Computed values

Crystal; Case; Functional; Remark; Result
MoOI3 adsorbed on Mo(110); -; r2SCAN+rVV10//rev-vdW-DF2; "the same calculation in rev-vdW-DF2 missed its lab check; some starts fell apart, so it may be short-lived"; "adsorption energy (negative values indicate binding) -7.53 eV; energy of formation from Mo(s), HI(g), H2O(g) and H2(g) -8.35 eV"
free pair of neutral helium and bromine atoms; lowest electronic state found; scalar-relativistic r2SCAN; -; "highest occupied molecular orbital energy at a separation of 0.7 Å -2.80 eV; highest occupied molecular orbital energy at a separation of 0.8 Å -2.74 eV; highest occupied molecular orbital energy at a separation of 0.9 Å -2.59 eV; highest occupied molecular orbital energy at a separation of 1 Å -2.18 eV; highest occupied molecular orbital energy at a separation of 1.1 Å -2.63 eV; highest occupied molecular orbital energy at a separation of 1.2 Å -3.54 eV"